{"compound": "SnZn3O4", "space_group": "P3m1", "method": "SevenNet-0 (machine-learned potential)", "formation energy [eV per atom]": -1.3}
{"compound": "ordered Ge0.5Si0.5O2", "space_group": "P-421m", "system": "under uniaxial strain of +1.5% in the [001] direction", "method": "HSE06@PBE", "calculated band gap [eV]": 4.8}